Calculated properties

thermal ALD of RuAl on Al-terminated RuAl(100) from Ru(Me-amd)2(CO)2, then AlCl3, then H2, doses: 10 Pa for 2 s then 100 Pa for 10 s then 100 Pa for 10 s, with 5 s purges, Me-amd: N,N'-dimethylacetamidinate / a mean-field microkinetic model on rev-vdW-DF2 (worse than guessing on published processes) (remark: this model missed its lab check; depends on steps whose barriers are unknown; growth from the precursor alone may be false; the precursor already loosens a ligand as it lands; the model has no sink for the precursor's carbon, so any that stays limits growth; no growth of RuAl, with solid C favoured; that may be false, as this functional puts deposition too far uphill) / net Al growth per cycle (100 °C) 0.00 atoms/nm² / net Ru growth per cycle (100 °C) 0.00 atoms/nm² / net Al growth per cycle (200 °C) 0.00 atoms/nm² / net Ru growth per cycle (200 °C) 0.00 atoms/nm² / net Al growth per cycle (300 °C) 0.00 atoms/nm² / net Ru growth per cycle (300 °C) 0.00 atoms/nm²
Al3Ti growth by thermal ALD on the aluminum-terminated (110) surface of Al3Ti with TiF4 as the first precursor and AlH3(N(CH3)3) as the second, doses: 10 Pa for 2 s then 100 Pa for 10 s, with 5 s purges / a mean-field microkinetic model on rev-vdW-DF2 (worse than guessing on published processes) (remark: this model missed its lab check; some by-products' volatility is assumed; saturation is unsure, as dense layers rebuild the surface; the cycles deposit an excess of the co-reactant's metal, off the film's composition, with solid AlN favoured; the amount may depend on the film's assumed reach; the co-reactant alone keeps depositing its own metal; the outcome rests on a by-product's vapour pressure, which is very unsure) / net Al growth per cycle (400 °C) 95000 atoms/nm² / net Ti growth per cycle (400 °C) 1.4 atoms/nm²